Calculated properties

crystal; space group; functional; mixing energy relative to HfTi2N2 and HfTi2C2 in the Immm structure [meV atom⁻¹]
Hf2Ti4CN3; C2; RPA@r2SCAN; -19.18